DFT results

When ScInO (R-3m) is calculated with r²SCAN+D3(BJ), the volume is 17.4 Å³ per atom. We ran DFT (LDA) on C16N8H48BrCl3 (P1) and found that its electron effective mass is 1.26 m0. We ran r²SCAN+SOC on Hf2Zr2NbN5 (I4mm) and found that its calculated energy band gap is 0.00 eV. When MnFe2MgN (P4/mmm) is calculated with PBEsol+DMFT, the calculated energy band gap is 0.00 eV. We ran DFT (r2SCAN) on Ti incorporated on the Nb sublattice in Nb2Ru6B (Fm-3m) (1-in-8 replacement) and found that its substitution energy E_sub is -0.11 eV. We ran DFT (r2SCAN) on NaBTiO4 (100) (I-4) (7.4 Å slab) and found that its CBM depth below vacuum is 4.06 eV. When δ-WN (P-6m2) is calculated with DFT (r2SCAN), the lattice constant a is 2.851 Å, the c-axis lattice parameter is 2.910 Å, the crystal density is 16.04 g cm⁻³, the ⟨d_NN⟩ is 2.197 Å and the average nearest-neighbor distance around N (CN = 6) is 2.197 Å. Measurements on WN (P-6m2) find a = 2.899, c = 2.832 Å (MoC type, hexagonal) and a density of 15940 kg/m³ (hexagonal). We ran HISS+SOC on Ta3Mn (110) (P4/mmm) (6.6 Å slab) (remark: doubtful: it includes the strain energy of another functional's geometry) and found that its specific surface energy is 3.52 J/m².